Calculated properties

compound; case; method; remark; result
borophosphosilicate glass with three B and two P to 14 Si (modelled as Si28B6P4O75); reaction B-O + H2 → B-H + H-O of one molecule with one B-O bond, at one 1.37 Å bond picked as typical, with the attacked B bonded to 3 O, and the leaving O to 1 B and 1 Si at an angle of 138° to the bond; transition-state theory on r2SCAN+rVV10; "not checked against measurements; the glass is a bond-switching model; no tunnelling or back reaction"; "log₁₀ A (pre-exponential factor A in s⁻¹, with zero-point correction, 25 °C) 11.2; log10(k/s⁻¹) at 400 °C, with the molecule already next to the bond -5.8; log10 of the number of reactions per bond per second at 400 °C when equilibrated with the gas at 1 bar -10.2; log₁₀ A (pre-exponential factor A in s⁻¹, with zero-point correction, 400 °C) 11.1; log10(k/s⁻¹) at 900 °C, with the molecule already next to the bond 1.2; log10 of the number of reactions per bond per second at 900 °C when equilibrated with the gas at 1 bar -3.1"
Si2Cl6 adsorption on clean Ia-3 Y2O3(111); coverage 0.52 × 10¹⁴ cm⁻², molecular state; r2SCAN+rVV10; at best metastable, as a reacted form is lower in r2SCAN+rVV10; "d_min(Cl_ads-Y_surf) 2.86 Å; d_min(Si_ads-O_surf) 1.64 Å; largest adsorption-induced change in Si-Cl bond length 0.260 Å; largest change in d(Si–Si) from the free to the adsorbed molecule 0.075 Å"
two-atom system of uncharged Rb and Hf in free space; vs. E_cm, classical scattering on the repulsive part of V(r), lowest state found; scalar-relativistic PBE0; not checked against measurements; "MTCS at 100 eV 5.16 Å²; MTCS at 300 eV 3.22 Å²; MTCS at 1000 eV 1.79 Å²; MTCS at 3000 eV 0.995 Å²"
SiH2 + NSi2H6 dissociation channel of the isolated SiH2(NSi2H6) molecule; -; B2GP-PLYP-D3(BJ)//ωB97X-D3(BJ); not checked against measurements; bond dissociation energy at 0 K 3.87 eV